Computed values

compound	system	theory	remark	result
Al2O3 film on the Ga-terminated GaAs(001) substrate	O atom (bonded to 1 Ga at 1.81 Å, 1 Al at 1.83 Å and 1 Mg at 1.94 Å; bonded to the added Mg; 0.3 Å into the amorphous Al2O3 from the interface) at a Ga dangling bond (backed by two As and one O) with Mg in place of the Ga (charge +2; 0.2 Å into the amorphous Al2O3 from the interface) in a stack	r2SCAN ΔSCF on HSE06 geometries	atoms' shifts narrowly missed their lab check; one small model of the interface; includes a wider rearrangement of the stack; atoms move off their sites; the defect has rebonded away from its first site	change in the same atom's O 1s binding energy on introducing the defect 0.94 eV
a-HfO2-coated a-In3GaZn2O8	O atom (bonded to 1 H at 0.98 Å and 2 Hf at 2.22 to 2.32 Å; bonded to the added H; 5.7 Å into the amorphous HfO2 from the interface) at interstitial H (charge +1; 5.6 Å into the amorphous HfO2 from the interface) in a stack	r2SCAN ΔSCF on HSE06 geometries	atoms' shifts narrowly missed their lab check; one small model of the interface	change in the same atom's O 1s binding energy on introducing the defect 2.13 eV
amorphous InZnO_x (In/Zn = 2/1)	O atom (neighbours In at 2.16 Å (which has 4 O), In at 2.18 Å (5 O), In at 2.21 Å (6 O), In at 2.21 Å (6 O); 2.53 Å from the defect) at an O vacancy holding one H (charge -1; as H on metal; the missing O was bonded to 3 In; nearest metals In at 1.7 Å, In at 2.3 Å, In at 2.5 Å, In at 3.0 Å and In at 3.0 Å)	HSE06 ΔSCF on r2SCAN geometries	not checked against measurements; a learned potential made the glass; the structure isn't a minimum in HSE06; it may ionize in a larger cell; metals trap two of the electrons, and in HSE06 such forms are almost never as stable as charge +1; without the cell's charged background, about 0.2 eV higher per unit of positive charge	O 1s core-level binding energy shift relative to the O average in the defect-free film 0.12 eV
pristine Ru(0001)	O atom (bonded to C and Si) of intact adsorbed Si(nPr)(OMe)3, 0.63 nm⁻² coverage	RPBE ΔSCF on r2SCAN+rVV10 geometries	not checked against measurements	core-level O 1s binding-energy shift (relative to O bonded to C and Si in gaseous Si(nPr)(OMe)3, after adding the adsorbate-free surface's work function) 0.25 eV
a-HfO2/1L-WSe2 heterostructure	O atom (bonded to 1 H at 0.97 Å and 3 Hf at 2.10 to 2.67 Å; bonded to the added H; 2.7 Å into the amorphous HfO2 from the interface) at interstitial H (charge +1; 1.7 Å into the amorphous HfO2 from the interface) in a stack	r2SCAN ΔSCF on HSE06+D3(BJ) geometries	atoms' shifts narrowly missed their lab check; one small model of the interface; includes a wider rearrangement of the stack	change in the same atom's O 1s binding energy on introducing the defect 2.05 eV
Si(001) with an overlayer of SiO2 (model 3)	O atom (bonded to 2 Si at 1.61 to 1.62 Å with an angle of 156°; 4.1 Å from the defect's centre; 0.3 Å into the amorphous SiO2 from the interface) at a Si vacancy with added 3 H (charge +1; 3.3 Å into the Si from the interface) in a stack	HSE06 ΔSCF	atoms' shifts narrowly missed their lab check; one small model of the interface	change in the same atom's O 1s binding energy on introducing the defect 0.25 eV
amorphous In-Ga-Zn-O (In:Ga:Zn = 1:4:1)	O atom (of a hydroxyl; neighbours Zn at 1.99 Å (which has 4 O), Ga at 2.04 Å (5 O), Zn at 2.17 Å (4 O); H at 0.983 Å; 0.98 Å from the defect) at an O vacancy holding two H (charge +2; as one H on metal and a hydroxyl; the missing O was bonded to 1 In, 1 Ga and 1 Zn; nearest metals Ga at 2.1 Å, Zn at 2.2 Å, In at 2.7 Å, Ga at 2.8 Å and Zn at 3.1 Å)	LAK ΔSCF on r2SCAN geometries	a learned potential made the glass; without the cell's charged background, about 0.2 eV higher per unit of positive charge	O 1s core-level binding energy shift relative to the O average in the defect-free film 1.88 eV
pristine Co(0001)	O atom (in ClMoO2; bonded to Mo, and to Co of the surface) of the adsorbed product of the step MoO2Cl2 → MoO2Cl* + Cl*, 1.19 nm⁻² coverage	RPBE ΔSCF on r2SCAN+rVV10 geometries	not checked against measurements; the product may have lower forms	BE(O 1s) + Φ(adsorbate-free surface) − BE(O 1s, O bonded to Mo in MoO2Cl2 gas) -3.40 eV
amorphous GaZnO_x (Ga/Zn = 1/5)	O atom (neighbours Zn at 1.82 Å (which has 4 O), Zn at 1.88 Å (4 O), Zn at 1.92 Å (4 O); 3.14 Å from the defect) at an O vacancy holding one H (charge +1; as H on metal; the missing O was bonded to 4 Zn; nearest metals Zn at 1.8 Å, Zn at 1.9 Å, Zn at 2.6 Å, Zn at 2.7 Å and Zn at 3.1 Å)	r2SCAN ΔSCF	not checked against measurements; a learned potential made the glass; without the cell's charged background, about 0.2 eV higher per unit of positive charge	O 1s core-level binding energy shift relative to the O average in the defect-free film -0.63 eV
bare InAs(110)	O atom (in ClMoO2; bonded to Mo, and to In of the surface; one of 2 alike) of the adsorbed product of the step MoO2Cl2 → MoO2Cl* + Cl*, coverage 0.64 per nm²	HSE06 ΔSCF on r2SCAN+rVV10 geometries	not checked against measurements; the product may have lower forms; less sure, as electrons probably drifted into a level that the hole pulls down	O 1s BE shift (reference: O attached to Mo in MoO2Cl2 vapor) -2.67 eV
a-Al2O3-coated a-InGa3Zn2O8	O atom (bonded to 4 Al at 1.80 to 2.07 Å; 4.6 Å into the amorphous Al2O3 from the interface) in a stack	PBEsol ΔSCF on HSE06 geometries	atoms' shifts narrowly missed their lab check; one small model of the interface	EB − ⟨EB⟩ for O 1s (average taken inside the amorphous Al2O3) 0.44 eV; initial-state component of the oxygen 1s chemical shift from the mean peak position inside the amorphous Al2O3 0.43 eV; final-state term of ΔEB(O 1s) relative to the mean line inside the a-Al2O3 0.01 eV
hydroxylated monoclinic HfO2(001) surface (7.6 bridging OH/nm²)	O atom (bonded to Mo; accepting an H bond from O) of intact adsorbed MoO2Cl2, 0.95 nm⁻² coverage	PBEsol ΔSCF on r2SCAN+rVV10 geometries	not checked against measurements	O 1s BE shift (reference: O attached to Mo in MoO2Cl2 vapor) -1.90 eV
amorphous Ga-Zn oxide (Ga:Zn = 1:1)	O atom (neighbours Ga at 1.82 Å (which has 4 O), Ga at 1.83 Å (4 O), Zn at 1.96 Å (4 O)), defect-free, quenched sample 3	HSE06 ΔSCF on r2SCAN geometries	not checked against measurements; a learned potential made the glass	O 1s core-level binding energy shift relative to the O average in the defect-free film 0.07 eV
monoclinic Ga2O3	pair made of a substitutional magnesium impurity at the gallium site and a substitutional tin impurity at the gallium site (MgGa–SnGa), charge 0, on the Ga site with 6 O at 1.94 to 2.07 Å, atom: O with 1 Ga at 1.82 Å, 1 Sn at 1.99 Å and 1 Mg at 2.04 Å, 2.0 Å from the defect	r2SCAN ΔSCF	such values missed their lab check	O 1s BE shift referenced to the same crystallographic site in the pristine host -0.06 eV; O 1s XPS chemical shift vs. the mean of all oxygen sites in the defect-free crystal -0.29 eV; O 1s BE shift due to initial-state effects, relative to the same lattice site in the pristine bulk -0.15 eV; final-state contribution to the O 1s core-level shift relative to the same site in the perfect crystal 0.09 eV
zircon (ZrSiO4)	pair made of a substitutional phosphorus impurity at the silicon site and an oxygen-site vacancy (PSi–VO), charge +1, atom: O with 1 P at 1.60 Å and 2 Zr at 2.28 Å, 1.6 Å from the defect	r2SCAN ΔSCF	such values missed their lab check	O 1s core-level shift relative to the perfect crystal 0.61 eV; O 1s initial-state CLS vs. defect-free bulk 0.87 eV; screening contribution to the O 1s binding-energy shift with respect to the pristine crystal -0.26 eV
amorphous In-Ga-Zn oxide (In:Ga:Zn = 2:1:3)	O atom (neighbours Ga at 1.91 Å (which has 4 O), Zn at 1.96 Å (4 O), Zn at 2.04 Å (4 O), Zn at 2.07 Å (4 O); 2.21 Å from the defect) at an O vacancy (charge +2; the missing O was bonded to 2 Ga and 2 Zn; nearest metals Ga at 2.1 Å, Zn at 2.2 Å, Zn at 2.4 Å, Ga at 2.4 Å and Zn at 3.2 Å)	HSE06 ΔSCF on r2SCAN geometries	not checked against measurements; a learned potential made the glass; without the cell's charged background, about 0.2 eV higher per unit of positive charge	O 1s core-level binding energy shift relative to the O average in the defect-free film 0.42 eV